Calculated properties

Within r2SCAN+rVV10, C₁₅H₉NO₆ (P1̄, #2) is found to have an occupation n_2p per N atom of 1.9 and an occupied N 2p band center relative to the valence band maximum of -8.48 eV. Within HSE06, Ba₄N₁₂Te (R3̄, #148) is found to have a calculated bandgap energy of 0.00 eV.